PBEsol predicts that ordered Ni3In0.5Al0.25Ga0.25 (space group I4/mmm, No. 139) (-0.8% biaxial strain in the (001) plane) has a calculated band-gap energy of 0.00 eV.
evGW0@r2SCAN predicts that CuMoO4 (space group Cmcm) (+2.4% uniaxial strain along [100], other dimensions held) has a calculated band-gap energy of 4.15 eV.
HSE12 gives Sr4 Te3 (space group R-3m, No. 166) a calculated band-gap energy of 0.00 eV.
HSE06 predicts that LuSF (space group P4/nmm) has a calculated band-gap energy of 2.34 eV.
r2SCAN gives Ag8 Ta1 (space group I4/mmm, No. 139) (at 8 GPa) a calculated band-gap energy of 0.00 eV.
HSE06 gives Ni1 Pt1 W2 (space group I4/mmm, No. 139) a calculated band-gap energy of 0.00 eV.
HSE12s gives C1 Cd1 Sc2 Sn1 (space group P4/mmm, No. 123) a calculated band-gap energy of 0.00 eV.
r2SCAN predicts that Ca1 In2 Sb1 (space group P4/mmm, No. 123) (at 3 GPa) has a calculated band-gap energy of 0.00 eV.
DD-PBE0 predicts that Na2InAlS4 (space group I-4) has a calculated band-gap energy of 4.32 eV.
TASK predicts that CH3GeNO (space group Pnma, No. 62) (at 4 GPa) has a calculated band-gap energy of 6.59 eV.
r2SCAN-L predicts that Al1 Cu3 (space group P6_3/mmc, No. 194) (-2.25% biaxial strain in the (10-10) plane) has a calculated band-gap energy of 0.00 eV.
LAK predicts that Ga1 Li1 Se4 Sn1 (space group I-4, No. 82) has a calculated band-gap energy of 2.27 eV.